DFT results

HSE06 hybrid DFT gives rhombohedral O<sub>3</sub>Te (#167) (+1.6% strain along the [0001] axis, no transverse cell relaxation) a calculated smallest direct gap of 2.721 eV.
r2SCAN meta-GGA predicts that orthorhombic Ba (#63) (remark: without LO-TO splitting) has a highest zone-center phonon of 76 cm⁻¹.
SevenNet-0+D3(BJ) (machine-learned potential) predicts that Ba3Ti2O7 (I4/mmm) (remark: without LO-TO splitting) has a highest zone-center phonon of 604 cm⁻¹.
vdW-DF-cx predicts that monoclinic BrCl<sub>2</sub>HK<sub>4</sub> (#10) has a volume of 31.0 Å³ per atom.
DFT (PBEsol) gives tetragonal CdMgP<sub>4</sub>Si<sub>2</sub> (#82) a static dielectric constant of 12.3.
r2SCAN+D3(BJ) gives AgAlGeSe3S (P1) (remark: doubtful) a hole mass (harmonic mean over directions) of 1.197 m_e.
PBE0-1/3+SOC predicts that cubic Cd<sub>3</sub>Cl<sub>2</sub>Te<sub>2</sub> (#199) has a volume of 30.7 Å³ per atom.
HSE06 hybrid DFT predicts that tetragonal CdN<sub>2</sub>Si (#122) ((001) plane strained biaxially by +1.2%) has a calculated smallest direct gap of 3.559 eV, an energy relative to the unstrained cell of 2.272 meV/atom and a mean in-plane stress, positive in tension of 2.563 GPa.